Simulation summary

- amorphous InGaZnO4 (a-InGaZnO4), In atom (bonded to 5 O; 2.52 Å from the defect) at an O vacancy holding one H (charge +1; as H on metal; the missing O was bonded to 3 In and 1 Zn; nearest metals Zn at 2.1 Å, In at 2.1 Å, In at 2.6 Å, In at 2.8 Å and Ga at 3.0 Å): DFT-r2SCAN (remark: not checked against measurements; a learned potential made the glass; the structure isn't a minimum in HSE06; without the cell's charged background, about 0.2 eV higher per unit of positive charge; with the core hole its sign may differ) ΔE_B(In 1s, initial state) with respect to the pristine-film In average 0.45 eV, In 1s binding energy shift without final-state effects, relative to the same atom in the absence of the defect 0.45 eV